Al [Fm-3m, cubic], under equibiaxial tensile strain in the (110) plane, relaxed along the normal | RPBE (remark: past the first instability in r2SCAN) | mean in-plane true stress (at 26% biaxial strain) 10.4 GPa
InP [F-43m, cubic], under equibiaxial tensile strain in the (100) plane, relaxed along the normal | RPBE | mean in-plane true stress (at 0.8% biaxial strain) 0.63 GPa | mean in-plane true stress (at 2% biaxial strain) 1.53 GPa | mean in-plane true stress (at 4% biaxial strain) 2.89 GPa | mean in-plane true stress (at 6% biaxial strain) 4.07 GPa | mean in-plane true stress (at 8% biaxial strain) 5.11 GPa | mean in-plane true stress (at 10% biaxial strain) 6.03 GPa